Computed values

We ran harmonic transition-state theory on r2SCAN+rVV10//rev-vdW-DF2 on the elementary step Al(CH$_{3}$CH(CH$_{2}$)CH$_{3}$)3I(ads) → Al(CH$_{3}$CH(CH$_{2}$)CH$_{3}$)2I(ads) + CH$_{3}$CH(CH$_{2}$)CH$_{3}$(ads) on ZrAl$_{3}$(110) (D0₂₃ structure, Al termination) (remark: the same calculation in rev-vdW-DF2 missed its lab check on barriers; an adsorbate has partly split; an earlier saddle may be higher; the saddle is mainly another motion than the bond's breaking) and found that its lg(k$_{fwd}$/s⁻¹) at 200 °C is 2.4, its lg(k$_{fwd}$/s⁻¹) at 300 °C is 4.1 and its lg(k$_{fwd}$/s⁻¹) at 400 °C is 5.3.
We ran DFT-HSE06 on a Sr substitutional on Al ($\mathrm{Sr_{Al}}$) in AlN (net spin 2 μB at charge +1 and 1 μB at charge 0) (remark: the carrier changes its orbital on the way; from an extrapolated curve; such barriers missed their lab check, and real ones can be far lower) and found that its height of the crossing point above the initial-state minimum in the configuration coordinate diagram, hole capture at q = 0 is 0.00 eV.
We ran HSE06+D3(BJ) on interstitial H near the interface of amorphous HfO2 on monolayer WS2 (5.6 Å into the amorphous HfO2 from interface 2, bonded to 1 O at charge +1, bonded to 3 Hf at charge -1) (remark: one site in one model) and found that its net spin moment, q = -1 is 0.00 μ_B, its d(H–Hf), shortest bond of the H atom, q = -1 is 1.931 Å and its q$_{IAO}$(H), charge state -1 is -0.26 e.
We ran HSE06 on r2SCAN geometries on a Zn atom (neighbours O at 1.95, 1.97 and 2.02 Å; nearest metal Zn at 2.59 Å; 1.95 Å from the defect) with the most spin in its sphere at an O vacancy holding one H (charge 0; as H on metal; the missing O was bonded to 1 Ga and 3 Zn; nearest metals Zn at 1.7 Å, Zn at 2.0 Å, Zn at 2.1 Å, Ga at 2.2 Å and Zn at 3.3 Å) in amorphous Ga-Zn mixed oxide with a molar Ga-to-Zn ratio of 1:2 (remark: not checked against measurements; a learned potential made the glass; the isotropic part lacks core polarization; this form is never the stable one in HSE06) and found that its zinc-67 isotropic hyperfine constant is 319 MHz, its ⁶⁷Zn hyperfine tensor eigenvalue closest to zero is 308 MHz, its intermediate-magnitude principal value of the ⁶⁷Zn hyperfine tensor is 310 MHz and its principal ⁶⁷Zn hyperfine coupling constant of largest magnitude is 340 MHz.